H2/Si-terminated TaSi2(10-12) with an Cl precoverage of 5.2 nm⁻², surface cell area 1.53 nm² by rev-vdW-DF2 (remark: a rough estimate, and no saddle) → E_barrier for adlayer penetration, from the gas phase 0.16 eV
glassy Si2N2O, reaction Si-N + CH3OH → Si-OCH3 + H-N of one molecule with one Si-N bond, at a typical 1.72 Å bond making Si–N–Si angles of 118° and 128°, target Si bonded to 4 N, leaving N to 3 Si by rev-vdW-DF2 on r2SCAN+rVV10 geometries (remark: barely checked against measurements; a learned potential made the glass; other bonds change too; probably about 0.2 eV too low, to judge by coupled cluster on molecules; the attacked bond doesn't fully break) → ETS (vs. free gas + empty glass) 3.36 eV, reaction barrier measured from the molecule's most stable state beside the bond 0.63 eV
wurtzite GaN, Fe incorporated on the Ga sublattice complexed with S incorporated on the N sublattice, charge 0, Cs symmetry, atom: the defect's S, with 3 Ga and 1 Fe as neighbours by r2SCAN meta-GGA → largest principal self-force constant with all other atoms frozen 17.4 eV/Å², on-site force constant along the intermediate principal axis (all other atoms fixed) 16.6 eV/Å², on-site force constant along the softest direction (all other atoms fixed) 15.4 eV/Å²
Pca2₁ ZrO2 with Y on 6.25% and Mo on 3.12% of the cation sites, 0 GPa, one Zr29Y2MoO64 quasirandom supercell, spatially uniform +P to −P switching, cross-plane oxygen motion through Pbcm by r2SCAN meta-GGA (remark: the same calculation in r2SCAN+rVV10 missed its lab check; real films switch at far lower fields) → ideal coercive field from the steepest point of the switching energy profile, forward 14.7 MV/cm, intrinsic coercive field from the maximum slope of the switching path, backward 14.6 MV/cm
cubic Y2O3 (space group Ia-3), Fe on Y's site, in its lowest form at each charge by r2SCAN meta-GGA (remark: the supercell may bias an open shell's anisotropy; not checked against measurements) → algebraically smallest eigenvalue of Pij, the elastic dipole tensor, in the 0 charge state (positive if the crystal expands) -12.1 eV, median of the three elastic dipole tensor eigenvalues for the defect with charge 0 (positive when the crystal tends to expand) -12.1 eV, elastic dipole tensor, max. principal value (q = 0, > 0 for expansion) -8.8 eV
amorphous HfO2, reaction Hf-O + H2S → Hf-SH + H-O of one molecule with one Hf-O bond, at one 2.01 Å bond picked as typical, with the attacked Hf bonded to 5 O, and the leaving O to 3 Hf at angles of 104° and 137° to the bond by PBE0-D3(BJ) on r2SCAN+rVV10 geometries (remark: barely checked against measurements; a learned potential made the glass; other bonds change too; probably about 0.2 eV too low, to judge by coupled cluster on molecules; the search is unsure in glasses with a metal; the attacked bond doesn't fully break) → ETS (vs. free gas + empty glass) 4.59 eV, reaction barrier measured from the molecule's most stable state beside the bond 0.18 eV
quartz (SiO2) (space group P3_221), Ga incorporated on the Si sublattice complexed with the Li interstitial, charge -1, spin 1/2, about C1 symmetry, nucleus: O with 1 Si at 1.58 Å, 1 Li at 1.82 Å and 1 Ga at 2.01 Å, 2.01 Å from the atom with the most spin by r2SCAN on HSE06 geometries (remark: this charge is never the stable one) → ¹⁷O quadrupole coupling constant -4.04 MHz, Voronoi spin population of the atom 0.012 electrons
Si28B6P4O75 model of BPSG with three B and two P for every 14 Si, reaction B-O + CH3OH → B-OCH3 + H-O of one molecule with one B-O bond, one site selected for a low-lying product, d(B–O) = 1.35 Å, ∠B–O–Si = 155°, attacked B with 3 O neighbors, leaving O with 1 B and 1 Si by r2SCAN+rVV10 (remark: the glass is a bond-switching model) → zero-point vibrational energy correction for the pre-reactive complex with respect to the separated molecule and glass 0.09 eV